At the HSE06 on r2SCAN geometries level, a Ga atom (bonded to 4 O; 3.40 Å from the defect) at interstitial H (charge -1; as a hydroxyl; nearest metals Ga at 2.4 Å, Ga at 2.6 Å, Ga at 2.8 Å, Ga at 2.8 Å and Ga at 2.9 Å) in am-Ga$_{2}$O$_{3}$ (remark: such values missed their lab check; a learned potential made the glass; metals trap two of the electrons) shows a C_Q(⁷¹Ga) of -18.1 MHz.